DFT results

At the DD-r²SCANH level, tetragonal Li5NS in P4/mmm, #123 shows a theoretical electronic band gap of 3.31 eV. At the DD-r²SCANH with spin-orbit coupling level, KSrAs in P4/nmm shows a theoretical electronic band gap of 2.16 eV. According to r²SCAN+rVV10, trigonal RbGd3N2F4 in P-3m1, #164 has a theoretical electronic band gap of 2.14 eV. At the GW (G₀W₀@HSE06) level, orthorhombic Rb2LiNbS4 in Fddd, #70 (start: HSE06) shows a theoretical electronic band gap of 4.41 eV.